Calculated properties

| compound | symmetry | system | functional | result |
|---|---|---|---|---|
| GaTa4Te4Se4 | #216 | - | DFT (r2SCAN) | width of the clear window above the lowest plasmon 0.00 eV; width of the hyperbolic range of photon energy 0.00 eV; chroma C* 5; lightness L* 63.4; redness a* 5; yellowness b* -1 |
| orthorhombic TmCoO3 (100) | - | spin-unpolarized | r²SCAN+rVV10 | surface energy 2.2 J/m² |